Task: estimate the PBEsol on r2SCAN geometries result for the recoil ejection of MoCl from the surface of Cl-modified Mo(110) (1.2 Cl nm⁻² added to the bare surface) (kick along the outward normal to the group MoCl as a whole with ligands that it shared with its neighbours, which has 10 Mo-Mo and 2 Cl-Mo bonds to the surface and whose Mo lies 1.92 Å below the highest atom, 0.84 nm² cell at 0 K) (remark: the same calculation in r2SCAN missed its lab check on differences between elements' cohesive energies).
Answer: frozen-geometry removal energy E_rem of neutral MoCl 9.79 eV

Task: estimate the PBEsol on r2SCAN geometries result for the recoil ejection of O from the surface of initially bare cubic TaN(100), then modified (N replaced by O: 7.8 per nm²) (kick along the outward normal to the O atom, which has 2 O-Ta bonds to the surface and is outermost, 0.77 nm² cell at 0 K) (remark: not checked against measurements).
Answer: unrelaxed removal energy of neutral O (all atoms fixed) 9.12 eV

Task: estimate the RPBE on r2SCAN geometries result for the recoil ejection of SiF2(OH) from the surface of α-cristobalite SiO2(101) with 4.9 F per nm², after adding 3.7 HF per nm² (whole SiF2(OH) group kicked along the outward surface normal, 1 Si–O bond to the surface, group's Si atom 1.03 Å below the topmost atom, 1.63 nm² cell, 0 K) (remark: not checked against measurements).
Answer: frozen-geometry removal energy E_rem of neutral SiF2(OH) 5.75 eV

Q: What does PBEsol on r2SCAN geometries give for the recoil ejection of Hf(OH) from the surface of amorphous HfO2 bearing 6.7 surface OH per nm² (Hf(OH) recoiling as a unit along the outward normal, bound to the surface by 6 Hf–O bonds, its Hf initially 2.22 Å below the uppermost atom, 1.19 nm² supercell at 0 K) (remark: not checked against measurements; a learned potential made the glass)?
A: The frozen-geometry removal energy E_rem of neutral Hf(OH) is 19.87 eV.

Q: What does r²SCAN give for the recoil ejection of F from the surface of F-modified Al(111) (1.2 F nm⁻² added to the bare surface) (outward normal impulse on an outermost fluorine atom bound to 1 surface aluminum atom, 0.83 nm² simulation cell at 0 K) (remark: this method missed its lab check on differences between elements' cohesive energies)?
A: The unrelaxed removal energy of neutral F (all atoms fixed) is 5.26 eV.

Q: What does PBEsol on r2SCAN geometries give for the recoil ejection of CuH from the surface of H-modified Cu(111) (13.7 H nm⁻² added to the bare surface) (CuH kicked as a unit along the outward surface normal, shared ligands included, bound by 9 Cu-Cu, 2 Cu-H and 2 H-Cu bonds, Cu 0.79 Å below the topmost atom, 0.66 nm² supercell, T = 0 K) (remark: the same calculation in r2SCAN missed its lab check on differences between elements' cohesive energies)?
A: The frozen-geometry removal energy E_rem of neutral CuH is 5.45 eV.

Task: estimate the r2SCAN+rVV10 on r2SCAN geometries result for the recoil ejection of Cl from the surface of Si0.5Ge0.5(100)-(2×1) with one H on each dimer atom, then H replaced by Cl at 4.9 per nm² (outward normal impulse on an outermost chlorine atom bound to 1 surface germanium atom, 1.22 nm² simulation cell at 0 K) (remark: not checked against measurements).
Answer: unrelaxed removal energy of neutral Cl (all atoms fixed) 3.69 eV

Task: estimate the RPBE on r2SCAN geometries result for the recoil ejection of Si from the surface of Cl/Si(100) at a coverage of 10.2 nm⁻² (substrate initially bare with p(2×2) buckled dimers) (kick along the outward normal to the Si atom and not to its ligands, which has 1 Si-Si and 3 Si-Cl bonds to the surface or its ligands and lies 1.03 Å below the highest atom, 1.18 nm² cell at 0 K) (remark: the same calculation in r2SCAN missed its lab check on differences between elements' cohesive energies).
Answer: unrelaxed removal energy of neutral Si (all atoms fixed) 11.66 eV

Task: estimate the r²SCAN result for the recoil ejection of AlF from the surface of α-Al2O3(0001), clean to start with, with oxygen replaced by 2 fluorine atoms at 7.3 per nm² (outward-normal kick to the whole AlF group incl. shared ligands, 2 Al-O, 3 Al-F and 1 F-Al bonds to the surface, Al 1.30 Å below the highest atom, 1.37 nm² cell, 0 K) (remark: not checked against measurements).
Answer: frozen-geometry removal energy E_rem of neutral AlF 13.77 eV

Q: What does r2SCAN+rVV10 on r2SCAN geometries give for the recoil ejection of O from the surface of restructured clean monoclinic ZrO2(001) slab (PKA: O with 3 O–Zr bonds to the surface, depth from topmost atom: 1.62 Å, direction: outward normal, cell: 1.07 nm², temperature: 0 K) (remark: not checked against measurements)?
A: The unrelaxed removal energy of neutral O (all atoms fixed) is 9.68 eV.

Task: estimate the RPBE on r2SCAN geometries result for the recoil ejection of WH from the surface of initially bare W(110), then modified (added H: 7.1 per nm²) (kick along the outward normal to the group WH as a whole with ligands that it shared with its neighbours, which has 10 W-W, 2 W-H and 2 H-W bonds to the surface and whose W lies 1.07 Å below the highest atom, 0.85 nm² cell at 0 K) (remark: the same calculation in r2SCAN missed its lab check on differences between elements' cohesive energies).
Answer: frozen-geometry removal energy E_rem of neutral WH 9.56 eV

Task: estimate the PBEsol on r2SCAN geometries result for the recoil ejection of S from the surface of monolayer of MoS2, then modified (S replaced by 2 O: 2.9 per nm²) (kick along the outward normal to the S atom, which has 4 S-Mo bonds to the surface and lies 2.17 Å below the highest atom, 1.40 nm² cell at 0 K) (remark: not checked against measurements).
Answer: unrelaxed removal energy of neutral S (all atoms fixed) 6.38 eV

Q: What does r²SCAN give for the recoil ejection of F from the surface of reconstructed amorphous InGaZnO4 with OH, then OH replaced by F at 1.7 per nm² (momentum imparted along the outward normal to F lying 0.55 Å below the uppermost atom and held to the surface by 1 F-In bond, 1.16 nm² surface cell at 0 K) (remark: not checked against measurements; a learned potential made the glass)?
A: The unrelaxed removal energy of neutral F (all atoms fixed) is 5.20 eV.

Task: estimate the RPBE on r2SCAN geometries result for the recoil ejection of Ti from the surface of (100) surface of TiN, initially bare, where 11.2 N per nm² are each replaced by 2 O (PKA: Ti with 5 Ti–O bonds to the surface, depth from topmost atom: 0.44 Å, direction: outward normal, cell: 0.71 nm², temperature: 0 K) (remark: not checked against measurements; the free atom's calculated spin isn't the real one's).
Answer: unrelaxed removal energy of neutral Ti (all atoms fixed) 11.98 eV

Q: What does r²SCAN give for the recoil ejection of H from the surface of GaAs(110) with a single OH on each outermost Ga and a single H on each outermost As (outward normal impulse on an outermost hydrogen atom bound to 1 surface oxygen atom, 1.35 nm² simulation cell at 0 K) (remark: not checked against measurements)?
A: The unrelaxed removal energy of neutral H (all atoms fixed) is 5.10 eV.

Task: estimate the PBEsol on r2SCAN geometries result for the recoil ejection of N from the surface of clean (10-10) surface of GaN (topmost N, bonded to 3 Ga atoms of the slab, initial velocity along the outward normal, 0.99 nm² supercell, T = 0 K) (remark: not checked against measurements).
Answer: unrelaxed removal energy of neutral N (all atoms fixed) 7.40 eV